non-crystalline InGaZnO4 formed by cooling at 3 kelvin per picosecond, O atom (bonded to 1 In and 2 Ga at 1.89 to 2.09 Å), non-defective cell, melt-quench realization 8 / r2SCAN with semicore states (remark: such values missed their lab check; a learned potential made the glass) / quadrupole coupling C_Q of ¹⁷O 3.82 MHz